Ruddlesden-Popper Sr3Ti2O7 with 4 Sr replaced by Pb per 2 formula units (lowest-energy configuration found, relaxed to zero stress, space group C2/m) was studied in r²SCAN+rVV10 (remark: not checked against measurements; functionals give different space groups), where its maximum atomic displacement of O relative to its ideal position equals 0.63 Å.